- Mg4PBr5 (P-62m), (10-10) surface, 6.8 Å film: DFT (PBE) ionization potential 5.8 eV
- ordered Ge0.5Si0.5O2 (Cmmm): PBE0@PBE theoretical band gap 5.8 eV
- ordered Ge0.5Si2.5N4 (Pm), neutral silicon monovacancy (site 1 of 5), 28-atom supercell, referenced to the pure elements: DFT (PBEsol) defect formation enthalpy ΔHf 11.8 eV
- cobalt monogermanide (Pm-3m), (1 1 0) slab, 12.2 Å thin film: DFT (PBEsol) near-Fermi-level density of states (DOS, window half-width ≈ 0.2 eV) 0.649 states/eV per atom, electron spin polarization in an energy window around EF -5.42 %, highest spin magnetic moment among all atomic sites 0.692 μ_B